First-principles data

With r2SCAN+rVV10, we obtain for CaV3O8(110) surface [No. 12] (slab thickness = 9.3 Å) a largest spin moment on one atom of 0.622 μB. Calculations on S substituting for F (site 1 of 3) in NiBiF5 [C2/c] (1 in 20) with DFT-r2SCAN (remark: not the ground state) yield a calculated widest gap near the Fermi level of 1.390 eV and a calculated gap between filled and empty levels of 0.447 eV. Calculations on Ca2TeCl2(11-20) surface [No. 164] (slab thickness = 9.0 Å) with DFT (LDA) yield a surface energy of 0.55 J/m². With DFT (LDA), we obtain for 3R-ScCuO2(11-20) surface (slab thickness = 8.0 Å) an electron affinity of 2.31 eV. Calculations on Y3PdZn3Si2 [No. 189] with DFT-PBEsol yield a volume of 18.6 Å³ per atom. Calculations on Hf substituting for Sc in CaMgScIn [F-43m] (1 in 8) with DFT-r2SCAN yield a substitution energy of 1.19 eV. Calculations on Nb6Co5Rh [No. 12] with DFT-r2SCAN yield a calculated band gap of 0.00 eV. With DFT-PBEsol, we obtain for a Pb-on-In substitution (PbIn) (6-fold site) in NiIn3 [No. 136] (1 out of 24) a substitution energy of 0.59 eV.